According to HSE06+D3(BJ), YBiS2Se (P2/m, no. 10) has a CBM effective mass of 0.30 mₑ.
At the OFR2 level, Ba4Hf3O10 (I4/mmm, no. 139) shows a CBM effective mass of 0.50 mₑ.
At the DFT (PBEsol) level, CdPb2HgSTe3 (Pm, no. 6) shows a CBM effective mass of 0.42 mₑ.
According to r2SCAN meta-GGA, Cd2Zn2STe3 (Amm2, no. 38) has a CBM effective mass of 0.12 mₑ.
At the rVV10 level, Hf2TiS4Se2 (Cm, no. 8) (remark: doubtful) shows a CBM effective mass of 0.69 mₑ.
At the r2SCAN meta-GGA level, K3VO4 (tripotassium vanadate) (Imm2, no. 44) shows a CBM effective mass of 0.70 mₑ.
At the r2SCAN meta-GGA level, MgZnCd2TeSe3 (Cm, no. 8) shows a CBM effective mass of 0.13 mₑ.
At the DFT (PBEsol) level, Sr2OBrI (C2/m, no. 12) shows a CBM effective mass of 0.34 mₑ.
According to r2SCAN+D3(BJ), Y4S4TeSe (C2/m, no. 12) has a CBM effective mass of 0.45 mₑ.
At the DFT-LDA level, Br4I3Cl (Imm2) shows a CBM effective mass of 0.87 mₑ.
At the LAK level, Ga4S4TeSe (Imm2, no. 44) shows a CBM effective mass of 0.46 mₑ.
At the r2SCAN meta-GGA level, YAl2Ga2N5 (R3m) shows a CBM effective mass of 0.26 mₑ.
According to r2SCAN meta-GGA, CdHe2TiF6 (Fm-3m) (remark: doubtful) has a CBM effective mass of 9.02 mₑ.
According to HSEsol, La3Au3BiSbPH3 (R3, no. 146) has a CBM effective mass of 0.25 mₑ.
At the HISS level, K4Ca2Cd2BiSb3 (Fmm2, no. 42) shows a CBM effective mass of 0.13 mₑ.
According to DFT (PBEsol), VBiO5 (C2/c, no. 15) (remark: doubtful: two programs disagree under PBEsol) has a CBM effective mass of 1.38 mₑ.
At the rVV10 level, PdSnSeS2 (C2/m) shows a CBM effective mass of 0.31 mₑ.
At the rVV10 level, Ga2Al2TeSe5 (Cm, no. 8) shows a CBM effective mass of 0.11 mₑ.
At the r2SCAN meta-GGA level, Li2TaNbSe6 (R3, no. 146) shows a CBM effective mass of 0.53 mₑ.
At the r2SCAN meta-GGA level, Li2ZnSi (F-43m, no. 216) shows a CBM effective mass of 0.43 mₑ.
According to GLLB-SC, HfGe2Si3N8 (R-3m, no. 166) has a CBM effective mass of 0.27 mₑ.
At the r2SCAN+D3(BJ)-ATM level, SrCaO2 (Pnma, no. 62) shows a CBM effective mass of 0.61 mₑ.
According to r2SCAN+D3(BJ), SrLiBi (I41md, no. 109) has a CBM effective mass of 0.80 mₑ.
At the r2SCAN+rVV10 level, CsFeF6 (R-3m, no. 166) (remark: doubtful) shows a CBM effective mass of 5.66 mₑ.